formula & symmetry & system & theory & result \\
\hline
Al1 As3 Ga4 P2 & No. 160 & - & optB88-vdW & m_h* (harmonic average over directions) 0.153 m0 \\
Ge1 Pt3 Si1 & No. 63 & Sb-for-Ge substitution, substitution level 1/6 & PBEsol & DOS near E_F (about ±0.4 eV) 0.320 states/eV per atom \\